{"compound": "GeO", "space_group": "Imm2", "system": "sheet, 4 layers", "method": "r2SCAN+rVV10", "calculated Eg^dir [eV]": 2.841}